DFT results

Task: estimate the r²SCAN result for SrIrPt (Imma).
Answer: ρ 13.56 g/cc, cohesive energy (E$_{coh}$) 5.51 eV atom⁻¹ and DOS(E$_{F}$) 0.50 per eV per atom

Task: estimate the GGA-PBE result for Cr$_{4}$SiS$_{8}$ (F$\bar{4}$3m).
Answer: volume per atom 16 A^3/atom